Simulation summary

| Formula | Functional | Remark | Result |
|---|---|---|---|
| one tungsten adatom on a 1×1 commensurate zinc overlayer two atomic layers thick on Cu(100) | r²SCAN+rVV10 | not checked against measurements; a lower route may have been missed; a lower site may have been missed; the adatom is metastable, as it's lower once it enters or rearranges the surface; it may sink or react before it hops; the adatom is partly embedded, or the surface buckles under it; probably depends on the cell's size; functionals disagree on its spin; the added element's arrangement is assumed | minimum activation energy for surface diffusion by hopping 0.567 eV; exchange diffusion barrier with a surface atom 0.013 eV |
| lone palladium adatom on monolayer MoTe$_2$ | rev-vdW-DF2 | the same calculation in r2SCAN+rVV10 missed its lab check on barriers | minimum activation energy for surface diffusion by hopping 0.423 eV |